Simulation summary

clean (111) surface of copper, O atom (bonded to C; one of 3 alike) of intact adsorbed tricarbonyl(1,3-cyclohexadiene)ruthenium, surface coverage 1.14 nm⁻²; RPBE ΔSCF on r2SCAN+rVV10 geometries (remark: its lab check passed, but had no case like this; partly dissociated, with a bond stretched by over 18%; at best metastable, as a reacted form is lower); O 1s core-level binding energy relative to EF (calibrated against one experimental peak): 531.89 eV
gaseous Cd(OH), name: hydroxocadmium; G0W0@ωB97X-D3(BJ)//ωB97X-D3(BJ) (remark: not checked against measurements); binding energy of occupied level 7, counted from the highest, with levels of like energy grouped: 18.4 eV; binding energy of occupied level 8, counted from the highest, with levels of like energy grouped: 28.6 eV
InSb (F-43m) with S on 3.12% of the Sb sites (4.5×10²⁰ cm⁻³), periodic array of neutral dopants, at the undoped r2SCAN+rVV10 lattice, no spin-orbit coupling; DFT (r2SCAN) (remark: the same calculation in HSE06 missed its lab check; the Fermi level is uncertain; the doped cell's gap is inverted; the sampled k-points may miss some valleys); Fermi level relative to the valence band maximum: 1.027 eV; doping-induced increase in optical bandgap: 0.995 eV
pre-reactive complex in the gas-phase insertion reaction of RuF5 with SiCl2 to give Ru(SiCl2F)F4, on the quartet potential energy surface; ωB97M-V//ωB97X-D3(BJ) (remark: not checked against measurements); enthalpy minus the summed enthalpies of the isolated reactants, all at 298 K: -155.0 kJ mol⁻¹
bixbyite In2O3 in Ia-3, Zn–vacancy defect pair (Zn_In–V_In), 6-fold O-coordinated In site (mean distance 2.18 Å) and 6-fold O-coordinated In site (mean distance 2.19 Å), total magnetic moment 4 μB for q = +2 and 3 μB for q = +1; hybrid DFT (HSE06) (remark: the same atoms are lower as another defect; the spin is unsure; from an extrapolated curve; such values missed their lab check); reorganisation energy λ for q = +2, starting at the q = +1 equilibrium geometry: 0.88 eV; HR factor, q = +2, starting at the q = +1 geometry: 28
beta-Ga2O3, Mg–Zn defect pair (Mg_Ga–Zn_Ga), most favourable atomic arrangement for each defect charge; hybrid DFT (HSE06) (remark: the spin is unsure; the supercell may bias an open shell's anisotropy; not checked against measurements); biaxial strain coefficient of the formation energy, (001) plane, tensile strain positive, charge state q = 0: -204 meV/%; strain derivative of the defect formation energy under uniaxial tension along [100], charge state 0: -94 meV/%
gas-phase abstraction reaction Al(CH3CH(CH3)O)(CH3)2 + H → Al(CH3C(CH3)O)(CH3)2 + H2; ωB97M-V//ωB97X-D3(BJ); Eckart transmission coefficient for the highest-energy transition state at 100 °C: 1.2; Eckart transmission coefficient for the highest-energy transition state at 200 °C: 1.1; Eckart transmission coefficient for the highest-energy transition state at 300 °C: 1.1; Eckart transmission coefficient for the highest-energy transition state at 400 °C: 1.1
borophosphosilicate glass with three B and two P to 14 Si (modelled as Si28B6P4O75), reaction Si-O + H2S → Si-SH + H-O of one molecule with one Si-O bond, at one 1.62 Å bond picked as typical, with the attacked Si bonded to 4 O, and the leaving O to 2 Si at an angle of 136° to the bond; r2SCAN+rVV10 (remark: the glass is a bond-switching model); calculated Eg (Γ point, unreacted cell without the molecule): 5.71 eV; calculated reactant-state energy gap of the cell at the Gamma point (molecule alongside): 4.70 eV; calculated HOMO–LUMO gap of the transition-state cell at Γ: 5.13 eV; calculated Eg (supercell, Γ, product state): 4.54 eV
HCl-treated MoO3(010) (alpha phase, bare before treatment, 5.4 molecules adsorbed per nm²), cell area 1.29 nm²; r2SCAN+rVV10 (remark: a rebuilt layer, which a real surface needn't reach; from a provisional projection; the slab may be too thin); initial mean ICOHP of the Mo–O back bonds that survive modification, for surface Mo that ends up lifted and bonded to 1 added Cl: -5.81 eV; post-modification average ICOHP of the intact back-bonds to O from a raised surface Mo coordinated to 1 added Cl: -7.36 eV
the reaction Ir(hfac)(CO)2* → Ir(hfac)(CO)* + CO* on Ir(111) precovered with 7.4 Si per nm², 1.61 nm² cell, hfac: hexafluoroacetylacetonate; harmonic transition-state theory on RPBE//rev-vdW-DF2 (remark: the barrier may be too high, as the path starts above the reactants' lowest state; may be too fast, as any rise to the separated fragments isn't counted); base-10 logarithm of the reactive sticking coefficient at 300 °C: -7.8
MgO, Fe replacing Mg, charge +1, spin 5/2, about Oh symmetry, nucleus: O with 1 Fe at 2.05 Å and 5 Mg at 2.12 to 2.18 Å, 2.05 Å from the atom with the most spin, mean of 6 alike; r2SCAN on HSE06 geometries (remark: in a test radical the isotropic part was over 25% off the all-electron value); isotropic ¹⁷O hyperfine constant A_iso: -12.0 MHz; ¹⁷O anisotropic HFCC A_aniso (A∥ = A_iso + 2A_aniso): -2.62 MHz
zircon-type HfSiO4, Mn replacing Hf, charge +1, spin 2, about Cs symmetry, nucleus: Mn with 6 O at 1.89 to 2.10 Å, part of the defect and with the most spin; PBEsol on HSE06 geometries (remark: transition-metal guests' couplings missed their lab check; the ground state is unsure; the orbital term is left out, and may be large); ⁵⁵Mn Fermi contact parameter: -98.3 MHz; A_aniso(⁵⁵Mn) (A∥ = A_iso + 2A_aniso): 4.68 MHz
aqueous oxidation of the Si-Si bond of SiH2-SiH2 in the ring SiH2(SiH2)4 (a cluster model of amorphous silicon) by peracetic acid, 3 additional explicit water molecules, 1 M etchant, stepwise oxidation; ωB97M-V/SMD//B3LYP-D4 (remark: this method missed its lab check); gas-phase electronic energy component of the Gibbs free energy of activation at 25 °C: 109.7 kJ mol⁻¹; continuum solvation contribution to ΔG‡ at 25 °C: -56.4 kJ mol⁻¹; ΔZPE term of the free-energy barrier ΔG‡ at 25 °C: -0.7 kJ mol⁻¹; thermal enthalpy part of the Gibbs energy barrier at 25 °C: 1.9 kJ mol⁻¹; −TΔS‡ at 25 °C: 50.7 kJ mol⁻¹
elementary step Si2H6* → SiH3SiH2* + H* on the Co/Si-terminated CoSi(100) surface precovered by 3.2 Me-amd nm⁻², 1.56 nm² cell, Me-amd: N,N'-dimethylacetamidinate; harmonic transition-state theory on r2SCAN+rVV10//rev-vdW-DF2 (remark: the same calculation in rev-vdW-DF2 missed its lab check on clean surfaces' barriers; the layer has a lower arrangement that the search missed; the slab's lower magnetic state isn't used); base-10 logarithm of the reaction probability per incident gas molecule at 300 °C, if not blocked by the layer: 0.0
hexagonal Ti3SiC2 in P63/mmc, Bi diffusion via vacancies, substitutional on the Si site, paired with V_Si; RPBE on r2SCAN geometries (remark: not checked against measurements); solute–vacancy binding energy (positive = attractive): 0.11 eV
amorphous In-Ga-Zn-O (In:Ga:Zn = 1:2:1), Ga atom (with a share of the trapped electrons; neighbours O at 1.88, 1.92 and 1.98 Å; nearest metal Ga at 2.47 Å; 1.63 Å from the defect) at an O vacancy (charge 0; the missing O was bonded to 1 In and 2 Ga; nearest metals Ga at 1.6 Å, Ga at 1.6 Å, In at 2.9 Å, Ga at 3.1 Å and Zn at 3.1 Å); LAK ΔSCF on r2SCAN geometries (remark: not checked against measurements; a learned potential made the glass); Ga 2p binding energy relative to the average for gallium in the defect-free film: -0.44 eV